Simulation summary

RuPt4 (I4/m) | r2SCAN meta-GGA | minimum Pt–Pt interatomic distance 2.74 Å | nearest-neighbour bond length d(Ru–Pt) 2.75 Å
AlIrZr₂ (P2₁/m) | r2SCAN meta-GGA | nearest-neighbour bond length d(Ir–Al) 2.72 Å | nearest-neighbour bond length d(Zr–Ir) 2.73 Å
DyTiO3Cl (C2/m) | r2SCAN meta-GGA | nearest-neighbour bond length d(Ti–O) 1.84 Å | nearest-neighbour bond length d(Dy–O) 2.16 Å | nearest-neighbour bond length d(Dy–Cl) 2.83 Å
Cs2Rb3AuP2 (P63/mmc) | r²SCAN+rVV10 | nearest-neighbour bond length d(Au–P) 2.39 Å | nearest-neighbour bond length d(Rb–Au) 3.40 Å | nearest-neighbour bond length d(Rb–P) 3.43 Å | nearest-neighbour bond length d(Cs–P) 3.52 Å
Au₈Mg₂Ca (C2/m) | r2SCAN meta-GGA | nearest-neighbour bond length d(Mg–Au) 2.79 Å | nearest-neighbour bond length d(Ca–Au) 2.97 Å
C₁₄H₁₈Cl₃NO₂S (P2₁) | r²SCAN+rVV10 | nearest-neighbour bond length d(C–H) 1.08 Å | nearest-neighbour bond length d(C–O) 1.22 Å | nearest-neighbour bond length d(C–N) 1.35 Å | minimum C–C interatomic distance 1.39 Å | nearest-neighbour bond length d(N–S) 1.64 Å | nearest-neighbour bond length d(C–Cl) 1.76 Å
AlZrSc₆ (Cmmm) | r2SCAN meta-GGA | nearest-neighbour bond length d(Sc–Al) 2.96 Å | minimum Sc–Sc interatomic distance 3.11 Å | nearest-neighbour bond length d(Sc–Zr) 3.17 Å
Ni₂Mg₅Y₄ (P2/m) | r2SCAN meta-GGA | minimum Ni–Ni interatomic distance 2.72 Å | nearest-neighbour bond length d(Y–Ni) 2.73 Å | nearest-neighbour bond length d(Mg–Ni) 2.91 Å | minimum Mg–Mg interatomic distance 2.97 Å